rev-vdW-DF2 gives Al substituting for one Si atom in the top layer of the Ni/Si-terminated NiSi(111) surface (c > a > b cell setting) (remark: this method missed its lab check on pure metals) a substitution energy E_sub (Al on the Si site, elemental solid reference states) of -0.16 eV and a segregation energy E_seg with respect to the same type of site at a depth of 4.9 Å (negative if this site is favoured) of -0.06 eV.
r2SCAN+rVV10 on rescaled rev-vdW-DF2 geometries gives Sb in place of one Al atom 2.2 Å below the Al/Rh-terminated RhAl(110) surface (remark: the same calculation in rev-vdW-DF2 missed its lab check on pure metals) a substitutional incorporation energy (Sb source: gaseous SbH3 minus 3/2 H2, Al sink: crystalline Al) of 1.01 eV and a segregation energy E_seg with respect to the same type of site at a depth of 4.3 Å (negative if this site is favoured) of -0.55 eV.